Formula; Space group; System; Method; Remark; Result
cation-codoped polar orthorhombic ZrO2 containing Mg (6.25% of cation sites) and W (6.25% of cation sites); -; fully relaxed, one Zr28Mg2W2O64 SQS, uniform switching through the tetragonal P4_2/nmc structure; r²SCAN+rVV10; -; "cell volume per cation at the saddle point 33.74 Å³; computed band gap (at the transition state) 3.22 eV"
intermediate in the aqueous cleavage of the Si-O bond of Si(OH)2-O in the ring Si(OH)2O(SiH2O)3 (a cluster model of SiO2) by F⁻ with NH4⁺; -; "3 further explicit waters, etchant at 1 mol/L, its parts already together, associative path; at this point: adduct"; B3LYP-D4/C-PCM; -; "distance between the central Si and the leaving O 1.679 angstrom; Si-F bond length (entering group) 1.778 angstrom; angle between the newly bound group and the leaving group at the reaction center 89 degrees"
Ni(CH2CHCH2)2 on Ni/Si-terminated NiSi(111) with 5.2 preadsorbed I atoms/nm²; -; supercell area of 1.16 nm²; optB88-vdW//rev-vdW-DF2; a rough estimate, and no saddle; E_pen through the adlayer (relative to the gas phase) 0.23 eV
hydroxylated monoclinic HfO2 (-111) facet with 2.3 terminal OH and 2.3 μ-OH groups per nm²; -; "surface Hf atom (bonded to 6 O, and to O of the adsorbate; 1.5 Å below the adsorbate-free surface's top heavy atom; one of 2 alike) beside intact adsorbed Ti(OiPr)4, adsorbate coverage of 0.57 per nm²"; r²SCAN on r²SCAN+rVV10 geometries; -; "Bader atomic charge q(Hf) in the electronic ground state 2.67 e; final-state Bader charge of Hf, including the core-hole charge 2.82 e; initial-state Hf 4f7/2 CLS range over like atoms (max − min) 0.14 eV"
reaction Ir(hfac)(CO)2(g) + 5/2 CH3OH(g) → Ir(s) + 5/2 CHCF(g) + 2 CO2(g) + 5/2 HCHO(g) + 7/2 HF(g); -; hfac: hexafluoroacetylacetonate; ωB97M(2) with measured sublimation enthalpies; the same calculation in ωB97M-V missed its lab check; reaction enthalpy at 298 K 7.43 eV
dissociation of adsorbed SiH4 into adsorbed SiH3 and H on the Co-covered, Si-terminated CoSi2(111) surface (5.4 Co nm⁻²); -; supercell area of 1.12 nm²; rev-vdW-DF2; "this method missed its lab check on clean surfaces' barriers; no saddle was found on the path"; "proposed-path peak energy vs. separately adsorbed products 1.02 eV; maximum energy along the proposed reaction path, relative to the gas-phase reactant -1.66 eV"
GaAl7N8; Cm, #8; Au in an interstitial position (Au_i), chemically ordered alloy; r2SCAN; this charge state isn't settled; Bader charge of the Au atom in charge state +2 0.04 e
fluorinated wurtzite ZnO (10-10) surface with an F coverage of 11.9 nm⁻²; -; ligand transfer F* + BCl3 → Cl* + BFCl2, which hands Cl to a top Zn atom (originally bonded to 4 F and 1 O), 1.34 nm² supercell; ωB97M-V//r²SCAN+rVV10; "not checked against measurements; the surface is metastable, as it has a lower form"; "relative energy of the most stable bound configuration found, referenced to the separated reactants -2.05 eV; reaction energy from the most strongly bound state found to the separated products 0.91 eV"
α-cristobalite SiO2(101) with a single-silanol density of 4.9 nm⁻²; -; band of the O-H stretch of weakly hydrogen-bonded OH bonded to Si (one mode per cell) at the reacting site before the step O-Ru(C5H5)* + H2O → O-Ru(OH)* + CpH (earlier: RuCp2 binds at O-H and loses Cp as CpH), 1.6 nm² surface cell; rev-vdW-DF2; such values missed their lab check in r2SCAN+rVV10; harmonic wavenumber 3527 cm^-1
clean Ru(0001); -; "C atom (bonded to H and 2 C, and to Ru of the surface; C-C 1.43 to 1.46 Å, C-surface Ru 2.22 Å) of intact adsorbed Ru(acac)3, adsorbate coverage of 0.63 per nm²"; RPBE ΔSCF on r²SCAN+rVV10 geometries; "its lab check passed, but had no case like this; partly dissociated, with a bond stretched by over 18%"; E_B(C 1s) (E_F = 0, calibrated to one experimental line) 284.02 eV
HCO adsorbed on Rh(111) precovered with 1.9 acac per nm²; -; 1.57 nm² cell, acac: acetylacetonate; r²SCAN+rVV10//rev-vdW-DF2; "the same calculation in rev-vdW-DF2 missed its lab check on clean surfaces; the slab's lower magnetic state isn't used"; formation energy (gas-phase references: CH4, H2O, H2) 1.33 eV
GaN (space group P63mc) doped with 1.2×10²¹ cm⁻³ Cl (2.78% of the N sublattice); -; neutral dopants arranged periodically, fixed undoped r2SCAN cell, without spin-orbit interaction; r2SCAN; the same calculation in HSE06 missed its lab check; "computed bandgap shift of the undoped host with the same number of added electrons and a uniform compensating background -0.047 eV; shift of the absorption edge to higher energy in the dopant-free host with the same number of extra electrons in jellium 2.062 eV; electron optical effective mass (undoped host, same electron concentration, jellium background) 0.607 mₑ; Drude plasma frequency of the pristine host with the same electron concentration and a uniform compensating background 2.36 eV"
PtSi; Pnma, #62; cleavage on the (011) plane, structure type: MnP, cell edges: b < a < c, plane spacing at cut: 1.03 Å, termination: Si (both sides); r2SCAN; "not checked against measurements; in r2SCAN the structure is unstable, or nearly so, even before it's strained"; "work of cleavage into two relaxed (1×1) surfaces 2.44 J/m²; sum of the unrelaxed surface energies of the two cleavage faces (γ_1 + γ_2) 2.87 J/m²; maximum traction under rigid separation 23.2 GPa; opening displacement at peak traction 0.45 angstrom; unrelaxed work of separation per bond broken 0.58 eV"
NiCl/N(CH3)2-covered δ-Ni2Si(100) (b < a < c, Ni-terminated, 3.8 N(CH3)2/nm²); -; supercell area of 1.05 nm²; r²SCAN+rVV10//rev-vdW-DF2; "the same calculation in rev-vdW-DF2 missed its lab check on clean surfaces; the layer rearranges into a higher form than its reference, and a lower one may exist"; "formation energy referenced to solid Ni and gas-phase HCl and H2 -1.56 eV; ΔE_ads relative to the clean surface (positive = weaker adsorption) -0.11 eV"
manganese at the symmetric [001] tilt boundary Σ13 (510) of bcc molybdenum; -; substitutional at Mo site, 1.32 solute atoms/nm²; PBEsol + Landauer transport; "the same calculation in r2SCAN missed its lab check on pure metals' clean boundaries; the functionals differ widely on the added resistance; what a magnetic solute adds depends strongly on the functional; the functionals differ on the solute's moment; may not be converged"; "AR_↑ 1.14 fΩ m²; RA_↓ 1.14 fΩ m²"
amorphous indium-gallium oxide (2:1 In:Ga); -; "In atom (bonded to 6 O; 3.91 Å from the defect) at interstitial H (charge +1; as a hydroxyl; nearest metals In at 2.5 Å, In at 2.6 Å, Ga at 2.6 Å, In at 3.0 Å and In at 3.3 Å)"; LAK on r²SCAN geometries; "such values missed their lab check, which had only other elements; a learned potential made the glass"; nuclear quadrupole interaction constant C_Q(¹¹⁵In) 385 MHz
S substituting for Al at the Σ3 (112)[1-10] symmetric tilt grain boundary in L12 Al3Sc; -; 0.61 solute atoms per nm²; r2SCAN; -; "nearest-neighbour S–Sc spacing (minimum) 2.61 angstrom; nearest-neighbour S–Al spacing (minimum) 2.72 angstrom; sulfur solute charge by Bader partitioning -1.56 e; GB expansion along the plane normal, referenced to the clean GB -0.01 angstrom"
Si0.5Ge0.5(100)-(2×1), with one H on each dimer atom; -; etch step (*Ge)(*Si)(*SiH)GeF + HF(g) + H2O(g) → (*Ge)(*SiH)GeF2 + *SiH + H2O(g) (HF breaking the Ge-Si back bond, with H2O as the proton's relay), at the Ge that starts bonded to F at 1.77, Si at 2.40, Si at 2.47 and Ge at 2.44 Å, whose 2.40 Å bond breaks, 1.22 nm² cell; rev-vdW-DF2//r²SCAN+rVV10; "r2SCAN+rVV10 missed its lab check on barriers; one random arrangement of the alloy"; "barrier height ΔE‡ above the adsorbed pre-reaction complex 1.70 eV; barrier height relative to the separated reactants 0.68 eV; energy barrier for the back reaction from the adsorbed product complex 1.20 eV"
4H-SiC; P63mc; interstitial C next to interstitial O, net spin 0 μB at charge 0 and 1 μB at charge -1, in a metastable form at charge 0; HISS; such values missed their lab check; "luminescence band width at 0 K for capture of an electron by the defect with charge 0 0.51 eV; luminescence band width at 0 K for capture of a hole by the defect with charge -1 0.49 eV"
amorphous indium gallium zinc oxide with an atomic ratio of In:Ga:Zn = 2:3:1; -; "O atom (bonded to 1 In and 2 Ga; 3.29 Å from the defect) at interstitial H (charge +1; as a hydroxyl; nearest metals Ga at 2.3 Å, Ga at 2.6 Å, In at 2.6 Å, In at 3.0 Å and Ga at 3.0 Å)"; HSE06 on r²SCAN geometries; "such values missed their lab check; a learned potential made the glass"; NQCC C_Q for ¹⁷O 5.68 MHz
single Ag adatom at a close-packed step of V(110); -; -; transition-state theory on PBEsol; the same calculation in r2SCAN+rVV10 missed its lab check on barriers; "hopping rate per path for step descent at 25 °C 17 s⁻¹; hopping rate per path for step descent at 100 °C 2800 s⁻¹; hopping rate per path for step descent at 250 °C 890000 s⁻¹; hopping rate per path for step descent at 400 °C 2.2e+07 s⁻¹"
SnF4(001); -; reaction Sn(CF3COO)* + 3 F* → Sn vacancy + SnF3(CF3COO)(g) at a top Sn atom (originally bonded to 6 F), 1.65 nm² supercell; HSE06-D3(BJ)//r²SCAN+rVV10; not checked against measurements; etch product desorption energy 3.88 eV
amorphous indium gallium zinc oxide with an atomic ratio of In:Ga:Zn = 3:2:1; -; "O atom (bonded to 1 In, 1 Ga and 1 Zn; 3.24 Å from the defect) at an O vacancy (charge 0; the missing O was bonded to 1 In, 1 Ga and 2 Zn; nearest metals In at 1.7 Å, Zn at 1.9 Å, Zn at 2.2 Å, Ga at 2.6 Å and In at 3.6 Å)"; LAK on r²SCAN geometries; "such values missed their lab check; a learned potential made the glass; includes a lasting rearrangement of the glass"; NQCC C_Q for ¹⁷O 4.27 MHz
θ-Al2O3; C2/m; Hf on Al's site next to Si on Al's site, charge +1, spin 1/2, on the Al site with 4 O at a mean 1.77 Å and the Al site with 6 O at a mean 1.93 Å, about Cs symmetry, nucleus: Hf with 6 O at 2.03 to 2.25 Å, part of the defect and with the most spin; HSE06; "hardly checked against measurements for such a metal; this charge is never the stable one; the orbital term is left out, and may be large; the isotropic part lacks core polarization"; "¹⁷⁷Hf principal hyperfine coupling constant (smallest in magnitude) 210 MHz; ¹⁷⁷Hf HFC principal value A_ii (second largest in magnitude) 236 MHz; largest-magnitude principal value of the ¹⁷⁷Hf hyperfine tensor 251 MHz"